First-principles data

When La8Ge5Te (space group I-4) is calculated with r2SCAN, the work of adhesion to Mg(0001) by r2SCAN is 1.08 J/m² and the wetting ratio with Mg(0001) by r2SCAN is 0.885.
When cubic NiSi2 (110) on top of monoclinic NbAs2 (001) is calculated with r²SCAN+rVV10, the shortest distance across is 2.45 Å and the contact potential is 0.818 eV.
When B2AsP (space group I-42d, #122) is calculated with HSE06 with spin-orbit coupling where it matters, at 300 K, the density-of-states mass of the holes in HSE06 is 0.61 mₑ.
When the orthorhombic Sb2Se3 (100)/cubic InP (110) heterointerface is calculated with r²SCAN+rVV10 with HSE06 band edges, the valence offset (film less substrate) is -0.672 eV and the conduction offset (film less substrate) is -0.713 eV.